First-principles data

The initial uptake of MoCl5 after the inhibitor 1,2,4-triazole (100 Pa; a layer with a one-molecule gap in each cell wherever it stays) on pristine W(110) compared with an amorphous Si<sub>3</sub>N<sub>4</sub> surface carrying 4.3 NH<sub>2</sub> and 4.3 NH groups per nm² (precursor at 10 Pa) was studied in transition-state theory on r2SCAN+rVV10 (no better than guessing on published processes) (remark: this method missed its lab check on sticking probabilities; first steps on ideal surfaces, not a film's selectivity; one patch of a glass that a learned potential made; the slab has a lower form; this approach missed its lab check on selectivity; uptake on Si3N4 may be too high; uptake on W(110) may be too high), where its log10 of the uptake rate ratio of W(110) to Si<sub>3</sub>N<sub>4</sub> at 250 °C equals 0.0, its log10 of the uptake rate ratio of W(110) to Si<sub>3</sub>N<sub>4</sub> at 400 °C equals 0.1 and its log10 of the uptake rate ratio of W(110) to Si<sub>3</sub>N<sub>4</sub> at 550 °C equals 0.5.